hexagonal Sc3Zr3PdTe2 (scandium zirconium palladium telluride) (P-62m) by r2SCAN meta-GGA -> Sc 3d electron count per atom (filled states) 1.9, centre of gravity of the occupied Sc 3d states with respect to the Fermi energy -1.56 eV, Zr 4d electron count per atom (filled states) 3.3, centre of gravity of the occupied Zr 4d states with respect to the Fermi energy -1.78 eV, Pd 4d electron count per atom (filled states) 9.2, centre of gravity of the occupied Pd 4d states with respect to the Fermi energy -3.89 eV
La2Y3Ir2 (C2/m) by r2SCAN meta-GGA -> La 5d electron count per atom (filled states) 2.3, centre of gravity of the occupied La 5d states with respect to the Fermi energy -1.78 eV, La 4f electron count per atom (filled states) 0.2, centre of gravity of the occupied La 4f states with respect to the Fermi energy -1.90 eV, Y 4d electron count per atom (filled states) 1.9, centre of gravity of the occupied Y 4d states with respect to the Fermi energy -1.92 eV
La2Pt3GaAl4 (P-4m2) by r2SCAN meta-GGA -> La 5d electron count per atom (filled states) 2.1, centre of gravity of the occupied La 5d states with respect to the Fermi energy -2.44 eV, La 4f electron count per atom (filled states) 0.2, centre of gravity of the occupied La 4f states with respect to the Fermi energy -1.91 eV, Pt 5d electron count per atom (filled states) 9.0, centre of gravity of the occupied Pt 5d states with respect to the Fermi energy -3.68 eV
BaIrAs (P213) by r²SCAN+rVV10 -> Ba 5p electron count per atom (filled states) 6.0, centre of gravity of the occupied Ba 5p states with respect to the Fermi energy -13.45 eV, Ir 5d electron count per atom (filled states) 8.4, centre of gravity of the occupied Ir 5d states with respect to the Fermi energy -2.38 eV, As 4s electron count per atom (filled states) 1.7, centre of gravity of the occupied As 4s states with respect to the Fermi energy -11.48 eV